Relaxed structures from a DFT study of the aqueous cleavage of the Si-O bond of Si(OSiH3)3-OSiH3 (a cluster model of SiO2) by HF2⁻ with NH4⁺; 3 further explicit waters, its parts already together

They can include metastable forms and fragments. Learned potentials proposed many of the starting structures.

The reactants' complex (2 F, 23 H, 1 N, 7 O and 5 Si atoms, singlet), relaxed in B3LYP-D4 in a continuum of water:
38
pbc="F F F"
Si -1.175 -3.163 1.486
O -0.295 -2.04 0.649
Si 0.805 -0.861 0.747
O 1.298 -0.49 -0.758
Si 1.747 -1.262 -2.162
O 2.056 -1.326 1.654
Si 3.661 -1.657 1.838
O 0.127 0.459 1.41
Si 0.489 1.63 2.539
F -0.671 3.72 0.123
F -2.712 2.883 -0.541
N -1.576 1.495 -2.646
O -2.708 0.47 0.649
O -2.386 -1.036 -1.622
O 0.957 2.288 -1.546
H -2.073 -2.474 2.442
H -0.254 -4.063 2.219
H -1.966 -3.929 0.499
H 2.38 -0.247 -3.029
H 2.703 -2.345 -1.835
H 0.544 -1.828 -2.813
H 4.398 -1.205 0.635
H 4.149 -0.939 3.037
H 3.83 -3.117 2.017
H 1.507 2.552 1.991
H -0.768 2.337 2.852
H 1.021 0.969 3.754
H -1.628 3.35 -0.169
H -2.159 2.084 -2.014
H -1.779 0.495 -2.428
H -1.785 1.698 -3.627
H -0.581 1.715 -2.43
H -2.777 1.368 0.246
H -1.805 0.446 1.014
H -1.668 -1.66 -1.44
H -2.537 -0.574 -0.758
H 0.474 2.816 -0.874
H 1.16 1.442 -1.108

The products' complex (2 F, 23 H, 1 N, 7 O and 5 Si atoms, singlet), relaxed in B3LYP-D4 in a continuum of water:
38
pbc="F F F"
Si -2.255 -2.956 -1.022
O -1.408 -1.551 -0.876
Si 0.179 -1.153 -0.612
O 0.708 -0.962 0.961
Si 1.1 -2.063 2.134
O 1.252 -0.859 -1.853
Si 2.239 -1.849 -2.739
O -2.287 1.236 0.852
Si -2.96 0.099 1.855
F -0.261 0.517 -0.651
F 0.627 -2.832 -0.588
N 1.687 1.744 1.169
O 2.217 1.891 -1.656
O -0.634 3.411 1.157
O 0.21 3.811 -1.474
H -2.196 -3.75 0.228
H -3.665 -2.584 -1.29
H -1.752 -3.775 -2.152
H 2.364 -2.767 1.816
H 1.284 -1.283 3.381
H 0.01 -3.047 2.327
H 2.906 -0.979 -3.737
H 3.272 -2.487 -1.89
H 1.457 -2.89 -3.447
H -3.847 -0.825 1.106
H -3.756 0.856 2.848
H -1.914 -0.695 2.544
H -0.915 4.142 1.728
H -1.595 0.931 0.217
H 1.317 0.779 1.256
H 2.428 1.906 1.856
H 0.909 2.42 1.307
H 1.477 2.54 -1.706
H 2.054 1.852 0.198
H -0.152 3.712 -0.563
H -1.352 2.738 1.192
H -0.554 3.703 -2.061
H 1.804 1.019 -1.815

An intermediate (2 F, 23 H, 1 N, 7 O and 5 Si atoms, singlet), relaxed in B3LYP-D4 in a continuum of water:
38
pbc="F F F"
Si 2.908 0.041 1.071
O 1.67 -0.143 -0.008
Si 0.312 0.791 -0.328
O -1.198 0.108 -0.297
Si -2.671 0.377 0.37
O 0.504 2.363 -0.834
Si 0.7 3.121 -2.28
O 0.21 1.3 1.361
Si 0.22 2.792 2.043
F -2.407 -2.881 -0.319
F 0.439 0.24 -2.004
N -1.427 -1.713 -2.642
O -0.5 -3.008 1.069
O -0.298 -0.966 2.817
O 1.376 -2.754 -0.844
H 2.536 -0.409 2.432
H 3.35 1.454 1.122
H 4.019 -0.806 0.577
H -3.704 -0.034 -0.61
H -2.855 -0.392 1.621
H -2.85 1.821 0.667
H 1.944 2.684 -2.96
H -0.458 2.887 -3.178
H 0.797 4.573 -1.993
H 0.046 2.599 3.506
H -0.888 3.65 1.553
H 1.502 3.506 1.82
H 1.577 -1.804 -0.684
H -1.795 -2.16 -1.775
H -0.991 -2.423 -3.24
H -0.73 -0.981 -2.393
H -2.203 -1.28 -3.154
H -1.554 -2.922 0.347
H -0.412 -2.233 1.692
H -0.104 -0.113 2.354
H 0.463 -1.112 3.399
H 2.214 -3.22 -0.704
H 0.258 -2.952 0.425

An intermediate (2 F, 23 H, 1 N, 7 O and 5 Si atoms, singlet), relaxed in B3LYP-D4 in a continuum of water:
38
pbc="F F F"
Si 2.22 0.58 1.093
O 0.646 0.121 1.069
Si -0.873 0.695 0.808
O -1.248 2.265 1.151
Si -1.867 3.125 2.414
O -1.929 -0.307 0.052
Si -2.94 -0.561 -1.213
O -0.314 1.345 -0.879
Si -0.311 2.936 -1.398
F 0.335 -0.497 -2.199
F -1.402 0.15 2.35
N 0.21 -2.74 -0.55
O -1.032 -2.607 2.049
O 3.044 -3.019 -0.5
O 2.941 -1.02 -2.377
H 3.041 -0.622 1.365
H 2.63 1.179 -0.2
H 2.437 1.579 2.17
H -3.24 2.669 2.738
H -1.005 2.994 3.613
H -1.906 4.542 1.987
H -2.812 0.505 -2.235
H -4.336 -0.583 -0.711
H -2.622 -1.876 -1.819
H -1.682 3.487 -1.435
H 0.241 2.888 -2.773
H 0.565 3.763 -0.543
H 3.113 -2.275 -1.15
H 0.137 -1.883 -1.135
H 0.017 0.517 -1.544
H -0.239 -3.521 -1.039
H -0.246 -2.616 0.379
H -1.197 -1.678 2.305
H -0.431 -2.948 2.728
H 3.41 -2.662 0.324
H 1.225 -2.949 -0.424
H 1.988 -0.762 -2.332
H 3.43 -0.217 -2.141
